Simulation summary

[r²SCAN] low-density amorphous structure of InGaZnO4 at 4.75 grams per cubic centimetre, In atom (bonded to 5 O; 3.04 Å from the defect) at an O vacancy (charge 0; the missing O was bonded to 3 In; nearest metals In at 1.9 Å, In at 2.0 Å, In at 3.0 Å, Zn at 3.3 Å and In at 3.6 Å) (remark: not checked against measurements; a learned potential made the glass; with the core hole its sign may differ): In 1s binding energy shift in the initial-state approximation, relative to the In mean in the pristine film = 0.01 eV, defect-induced initial-state shift in the In 1s binding energy of the same atom = -0.02 eV